Simulation summary

At the r2SCAN level, a Ga atom (bonded to 4 O; 3.64 Å from the defect) at an O vacancy holding two H (charge 0; as two H on metals; the missing O was bonded to 4 Ga; nearest metals Ga at 1.8 Å, Ga at 2.1 Å, Ga at 2.2 Å, Ga at 2.3 Å and Ga at 3.2 Å) in amorphous Ga2O3 (remark: such values missed their lab check; a learned potential made the glass) shows a nuclear quadrupole coupling constant C_Q of ⁷¹Ga of -18.3 MHz and a quadrupolar asymmetry parameter ηQ of 0.16.
At the LAK on r²SCAN geometries level, a Ga atom (with a share of the trapped electrons; neighbours O at 1.82, 1.91 and 2.03 Å; nearest metal Zn at 2.49 Å; 2.35 Å from the defect) at an O vacancy (charge 0; the missing O was bonded to 2 Ga and 1 Zn; nearest metals Ga at 2.1 Å, Ga at 2.4 Å, Zn at 2.6 Å, In at 3.6 Å and In at 3.6 Å) in low-density a-InGaZnO4 model with ρ = 4.75 g·cm⁻³ (remark: such values missed their lab check; a learned potential made the glass) shows a nuclear quadrupole coupling constant C_Q of ⁷¹Ga of -27.6 MHz and a quadrupolar asymmetry parameter ηQ of 0.64.
According to r2SCAN, a Ga atom (bonded to 4 O; 3.18 Å from the defect) at an O vacancy (charge 0; the missing O was bonded to 2 In and 1 Ga; nearest metals In at 1.6 Å, Ga at 1.9 Å, In at 2.0 Å, Ga at 3.2 Å and Ga at 3.2 Å) in a-In–Ga–Zn–O with cation ratio In:Ga:Zn = 1:3:2 (remark: such values missed their lab check; a learned potential made the glass; the sign means little, as η is near 1) has a nuclear quadrupole coupling constant C_Q of ⁷¹Ga of 14.3 MHz and a quadrupolar asymmetry parameter ηQ of 0.96.
At the r2SCAN level, a Ga atom (with a share of the trapped electrons; neighbours O at 1.91, 1.93 and 1.93 Å; nearest metal Zn at 2.54 Å; 1.61 Å from the defect) at an O vacancy (charge 0; the missing O was bonded to 2 Ga and 2 Zn; nearest metals Zn at 1.6 Å, Ga at 1.6 Å, Zn at 2.2 Å, Ga at 2.3 Å and Ga at 3.2 Å) in a-Ga-Zn-O (cation ratio Ga:Zn = 5:1) (remark: such values missed their lab check; a learned potential made the glass) shows a nuclear quadrupole coupling constant C_Q of ⁷¹Ga of -21.6 MHz and a quadrupolar asymmetry parameter ηQ of 0.83.
At the r2SCAN level, a Ga atom (bonded to 4 O; 3.09 Å from the defect) at interstitial H (charge -1; as H on metal; nearest metals Zn at 1.7 Å, Ga at 1.7 Å, Zn at 2.3 Å, Zn at 2.7 Å and Ga at 3.1 Å) in a-In–Ga–Zn–O with cation ratio In:Ga:Zn = 4:1:1 (remark: such values missed their lab check; a learned potential made the glass; usually not the lowest form at this charge) shows a nuclear quadrupole coupling constant C_Q of ⁷¹Ga of 14.2 MHz and a quadrupolar asymmetry parameter ηQ of 0.46.